Computed values

TM predicts that a (001) film of Ra$_2$AuO$_3$ (approximately 13 Å thick, indexed in the ordered unit cell, with Sr on the outermost Ra sites) has a work function of 2.11 eV.
r2SCAN+SOC predicts that Sr$_2$P (R$\bar{3}$m) has a volume of 42.9 Å³ per atom.
r2SCAN+D3(BJ) gives the point defect Cl$_{Se}$ (site 2 of 3) in HfZrSSe$_3$ (P2/m) (site fraction 1/12) (remark: doubtful) a net spin moment of the cell of 0.316 μB and a largest spin moment on one atom of 0.059 μB.
vdW-DF-cx gives ScZrRuGa(110) (P4mm) (t$_{film}$ = 11.5 Å) (remark: doubtful: it includes the strain energy of another functional's geometry) a surface energy of 1.96 J/m².
PBEsol gives CoPdCuSn(11$\bar{2}$0) (P3m1) (t$_{film}$ = 3.9 Å) a density of states within about 0.2 eV of the Fermi level of 1.049 states/eV per atom, a spin polarisation near the Fermi level of -66.45 % and a largest spin moment on one atom of 1.503 μB.
vdW-DF2 gives CrBr$_2$ (chromous bromide) (P4$_2$/mnm) a magnetic moment of 1.33 μB per atom.
r²SCAN gives a neutral Ga-on-Te antisite (site 4 of 4) in InGa4Te7 (Pmn21) (24-atom cell) a mean outward shift of the defect site's first shell of neighbours of -0.135 Å and a largest shift of a host atom of 1.417 Å.
HSE06 predicts that the (100) surface of Mg2CdZnSe4 (I-42m) (11.8 Å film) has a calculated smallest direct gap of 1.570 eV.
MACE-MPA-0 (machine-learned potential) predicts that ZrTa2Si2 (P4/mbm) has a volume of 16.4 Å³ per atom.
HSE06 gives the (10-10) surface of LaScNi2Sn2 (P-3m1) (7.6 Å film) a work function of 4.63 eV.
optB86b-vdW predicts that the point defect Lu$_{Sn}$ in ilmenite cadmium metastannate (R$\bar{3}$) (site fraction 1/8) (remark: doubtful: it includes the strain energy of another functional's geometry) has a substitution energy of -2.33 eV.
PBEsol gives the (10-10) surface of Ag3CuIn3 (P63/mmc) (14.4 Å film) a work function of 4.16 eV.